First-principles data

SCAN+rVV10 gives a (100) film of Mg4Pt2Ga3 (about 14 Å thick (on the ordered crystal's own axes)) a density of states within about 0.2 eV of the Fermi energy of 0.250 states/eV per atom.
PET-OMAD-S (machine-learned potential) predicts that intermetallic Ta₂Rh (space group I4/mcm) has a lowest Γ-point phonon frequency excluding acoustic modes (imaginary reported as negative) of 83.21 1/cm.
PBEsol+D3 gives the O_N defect in P₄N₃Cl₁₁ (space group R3) (1-in-6 replacement) (remark: doubtful) a calculated widest gap in the density of states around E_F of 1.439 eV.
DFT (PBEsol) predicts that the copper titanium germanide CuTiGe (space group P6₃mc) has a lowest Γ-point phonon frequency excluding acoustic modes (imaginary reported as negative) of 98.99 1/cm.